HfZrCTe in P63mc, #186 / r2SCAN / unscreened Drude plasma energy 3.38 eV / lowest of the three principal unscreened plasma energies 2.98 eV / lowest bulk plasmon energy 19.03 eV / solar absorptance αs (opaque) 50 % / VLT (10 nm film) 39 % / spectral width of the hyperbolic regime 0.00 eV
CaIrGe in P4/nmm / r2SCAN / lightness (L*) 74 / CIELAB a* (+ red, − green) -3 / b* value 10 / CIELAB chroma C* 11
Sr2InNbO6 in P21/c / r2SCAN / In 5s PDOS per atom integrated over occupied states 0.5 / DOS-weighted average of E − E_VBM over occupied In 5s states -5.03 eV / In 5p PDOS per atom integrated over occupied states 0.7 / DOS-weighted average of E − E_VBM over occupied In 5p states -3.07 eV / Nb 4d PDOS per atom integrated over occupied states 2.6 / DOS-weighted average of E − E_VBM over occupied Nb 4d states -3.18 eV
VFeSb in F-43m, #216 / r2SCAN / relative change in magnetic moment per unit volumetric strain, (dM/M)/(dV/V) 5.56 / bulk modulus of elasticity 61.9 GPa
CoCrCl6 in C2, #5 / HSE06 / maximum absolute local magnetic moment on Cr (atomic-sphere integration) 2.74 Bohr magnetons
LaIrGeSi2 in I4mm / r2SCAN / imaginary part of the interband dielectric function at 0.5 eV 27 / imaginary part of the interband dielectric function at 0.75 eV 30 / imaginary part of the interband dielectric function at 1 eV 34 / imaginary part of the interband dielectric function at 1.25 eV 21 / imaginary part of the interband dielectric function at 1.5 eV 31 / imaginary part of the interband dielectric function at 2 eV 20
C2H4CdCl2N4 in P21/c, #14 / r²SCAN+rVV10 shifted to the HSE06 gap / refractive index n at 589 nm for polarisation normal to (100) 1.68 / refractive index along the b axis at 589 nm 1.78 / RI at 589 nm (along c) 1.99
LaYPt4 in F-43m, #216 / r2SCAN / reflectivity at 450 nm 53 % / reflectivity at 550 nm 62 % / reflectivity at 633 nm 60 % / reflectivity at 650 nm 59 %
Rb2AlH5 in P4/mmm / r2SCAN / formation energy per atom -0.31 eV per atom
MnRh5Se8 in F-43m, #216 / HSE06 / computed direct band gap 0.86 eV
Ca2RhO4 in Pbam, #55 / r2SCAN / relative change in magnetic moment per unit volumetric strain, (dM/M)/(dV/V) 0.04 / bulk modulus of elasticity 133 GPa
Ac3N2Cl3 in Cmcm / r²SCAN+rVV10 / Cl 3p PDOS per atom integrated over occupied states 5.3 / DOS-weighted average of E − E_VBM over occupied Cl 3p states -4.48 eV
Li4VTe3O12 in P2 / r2SCAN / ΔE_hull 71 meV atom⁻¹ / cohesion energy 4.28 eV per atom / crystallographic density Dx 4.90 g/cm^3 / spin-orbit-corrected formation energy per atom -1.674 eV per atom
Tm2Zn17 in R-3m / r2SCAN / plasma frequency ωp 4.38 eV / root-mean-square Fermi velocity 7.44 ×10⁵ m/s / product of resistivity and mean free path 20.0 ×10⁻¹⁶ Ω m² / smallest principal plasma frequency 4.32 eV / Drude plasma energy (maximum over directions) 4.49 eV / ρ0λ along the best axis 19.6 ×10⁻¹⁶ Ω m²
Mn2ZnC in P63/mmc, #194 / r2SCAN / Mn 3d PDOS per atom integrated over occupied states 5.7 / DOS-weighted average of E − EF over occupied Mn 3d states -2.74 eV / Zn 3d PDOS per atom integrated over occupied states 10 / DOS-weighted average of E − EF over occupied Zn 3d states -7.17 eV / C 2p PDOS per atom integrated over occupied states 3.5 / DOS-weighted average of E − EF over occupied C 2p states -5.12 eV
Ti6Zn5Sn in Cmmm, #65 / r2SCAN / volume per atom 16.0 Å3/atom